Simulation summary

1. Fe6Co2N in I4/mmm, (101) surface, 4.1 Å film: r2SCAN mean distance to the nearest neighbour 2.039 Å, distance between the film's outermost nuclei 2.831 Å, shortest distance between two atoms 1.931 Å
2. rhombohedral vanadium monoxide (11-20) surface in R-3m, 7.9 Å film: r2SCAN (remark: doubtful) mean distance to the nearest neighbour 2.103 Å, distance between the film's outermost nuclei 7.156 Å, shortest distance between two atoms 2.100 Å
3. TaMo5 in P-3m1, (11-20) surface, 4.5 Å film: r2SCAN mean distance to the nearest neighbour 2.567 Å, distance between the film's outermost nuclei 2.259 Å, shortest distance between two atoms 2.545 Å
4. rhombohedral strontium iodide in R-3m, isolated sheet, 2 layers: HSE06+D3 mean distance to the nearest neighbour 3.295 Å, height between the outermost atoms 10.71 Å, mean spacing of the layers 7.148 Å
5. hexagonal NiWP2 (10-10) surface in P6_3/mmc, 5.7 Å film: r2SCAN mean distance to the nearest neighbour 2.285 Å, distance between the film's outermost nuclei 4.741 Å, shortest distance between two atoms 2.180 Å
6. cubic ScIrCoSn (110) surface in F-43m, 4.4 Å film: r2SCAN mean distance to the nearest neighbour 2.556 Å, distance between the film's outermost nuclei 2.530 Å, shortest distance between two atoms 2.502 Å
7. Au8Ag3In2 in Cmmm, (110) surface, 7.0 Å film: PBEsol mean distance to the nearest neighbour 2.733 Å, distance between the film's outermost nuclei 5.384 Å, shortest distance between two atoms 2.692 Å
8. Ti2WRu in P4/mmm, (110) surface, 8.7 Å film: r2SCAN mean distance to the nearest neighbour 2.622 Å, distance between the film's outermost nuclei 6.475 Å, shortest distance between two atoms 2.590 Å